DFT (r2SCAN) run on tetragonal KAuAl2Te3Se (space group I4_1/acd, #142) finished: B0 = 25 GPa
r2SCAN+D4 run on orthorhombic NbGaSi (space group Fdd2, #43) finished: B0 = 163 GPa
DFT (r2SCAN) run on MoRe3C2 (space group P-6m2) finished: B0 = 396 GPa
r2SCAN+U run on hexagonal BaNiO2 (space group P6/mmm, #191) finished: B0 = 89 GPa
r2SCAN+rVV10 run on tetragonal PbHg2Te4 (space group I-4, #82) finished: B0 = 29 GPa
r2SCAN+rVV10 run on rhombohedral PbHfO3 (space group R3c, #161) finished: B0 = 118 GPa [experiment: PbHfO3 (orthorhombic perovskite, Pbam): bulk modulus = 142 GPa]
r2SCAN+rVV10 run on rhombohedral Li4YZnP3 (space group R3m, #160) finished: B0 = 66 GPa
DFT (PBEsol) run on hexagonal Sc2TlC (space group P6_3/mmc, #194) finished: B0 = 90 GPa
DFT (r2SCAN) run on orthorhombic MgAl2S4 (space group Imma, #74) finished: B0 = 91 GPa
DFT (r2SCAN) run on CuPt-ordered GaAlAs2 (space group R3m, #160) finished: B0 = 74 GPa
DFT (PBEsol) run on Sc2Hf5N8 (space group I4/mmm) finished: B0 = 233 GPa
DFT (r2SCAN) run on orthorhombic InO (space group Pbca, #61) finished: B0 = 36 GPa
DFT (r2SCAN) run on orthorhombic Ti5ZnB3N2 (space group Cmcm, #63) finished: B0 = 212 GPa
r2SCAN+rVV10 run on monoclinic Cd2ZnBe7Te10 (space group C2, #5) finished: B0 = 56 GPa
DFT (r2SCAN) run on tetragonal TaMo3 (space group P4/mmm, #123) finished: B0 = 258 GPa
DFT (r2SCAN) run on spinel MgGa2O4 finished: B0 = 186 GPa [experiment: bulk modulus = 192 GPa (spinel, single crystal, 298 K, calculated from measured stiffnesses)]